| Formula | Symmetry | Functional | Remark | Highest-frequency Γ mode without LO–TO splitting [cm-1] |
|---|---|---|---|---|
| W3Te4 | R-3, no. 148 | PET-OMat-S (machine-learned potential) | without LO-TO splitting | 209 |
| MnPt2Al | P4/mmm, no. 123 | DFT (r2SCAN) | not the ground state; without LO-TO splitting | 351 |
| Sc4Ir2Rh | R-3m, no. 166 | PET-OMat-S (machine-learned potential) | without LO-TO splitting | 262 |
| NaCaClBr2 | Cmcm, no. 63 | DFT (PBEsol) | without LO-TO splitting | 235 |
| Sc3Ir2Ni | P4/mmm, no. 123 | DFT (PBEsol) | without LO-TO splitting | 329 |
| Ti4CSb2 | I4/mmm | DFT (PBEsol) | without LO-TO splitting | 716 |
| Mn2AlO6 | P-31m, no. 162 | DFT (PBEsol) | without LO-TO splitting | 720 |
| TiRh2Si | I4/mmm | DFT (PBEsol) | without LO-TO splitting | 327 |
| CrCo5Al4 | P4/mmm, no. 123 | DFT (PBEsol) | without LO-TO splitting | 410 |
| MgIrO4 | P21/c, no. 14 | MACE-MPA-0 (machine-learned potential) | without LO-TO splitting | 649 |
| MoCo3Ni4 | I4/mmm, no. 139 | SevenNet-l3i5 (machine-learned potential) | without LO-TO splitting | 301 |
| La2GeS5 | Pbam, no. 55 | SevenNet-l3i5 (machine-learned potential) | without LO-TO splitting | 318 |
| RbBeF3 | P212121, no. 19 | DFT (PBEsol) | without LO-TO splitting | 926 |
| Ta3Nb2W5 | P2/m | DFT (PBEsol) | without LO-TO splitting | 246 |
| Fe5Co4 | I4/mmm, no. 139 | DFT (PBEsol) | without LO-TO splitting | 308 |
| V2RhPt3 | Pmm2 | PET-OMat-S (machine-learned potential) | without LO-TO splitting | 229 |
| Nb4Ru | C2/m, no. 12 | DFT (PBEsol) | without LO-TO splitting | 241 |
| Rh4PdAl5 | P4/mmm, no. 123 | DFT (PBEsol) | without LO-TO splitting | 404 |
| FrNa2P | Pmmn, no. 59 | DFT (PBEsol) | without LO-TO splitting | 225 |
| KTi3O6 | P21/m, no. 11 | DFT (PBEsol) | without LO-TO splitting | 655 |
| Mg6La2Ge3 | P-62m, no. 189 | PET-OMAD-S (machine-learned potential) | without LO-TO splitting | 295 |
| Ni8Cu | I4/mmm | MEAM (force field) | without LO-TO splitting | 284 |
| Fe3CoNi3 | R3m, no. 160 | DFT (PBEsol) | without LO-TO splitting | 321 |
| Ti3Co2Cu3 | P-62m, no. 189 | SevenNet-l3i5 (machine-learned potential) | doubtful: it relaxed to a cell whose proportions differ from the given one's by over 8%; without LO-TO splitting | 251 |
| Ba4AgIn | P4/mmm, no. 123 | DFT (PBEsol) | without LO-TO splitting | 95 |
| TiMo8 | I4/mmm, no. 139 | EAM (force field) | without LO-TO splitting | 280 |
| ScNiAlN | P4/nmm, no. 129 | DFT (PBEsol) | without LO-TO splitting | 690 |
| HfFeRhAl | F-43m, no. 216 | SevenNet-l3i5 (machine-learned potential) | without LO-TO splitting | 258 |
| Mg2GeSiN4 | Pmn21, no. 31 | DFT (PBEsol) | without LO-TO splitting | 856 |
| Cs5HBr4 | I4/mmm, no. 139 | PET-OMat-S (machine-learned potential) | without LO-TO splitting | 468 |
| HgPo | P3121 | PET-MAD-S 1.6 (machine-learned potential) | without LO-TO splitting | 150 |
| ScTaCo2Bi2 | Pmn21 | DFT (PBEsol) | without LO-TO splitting | 269 |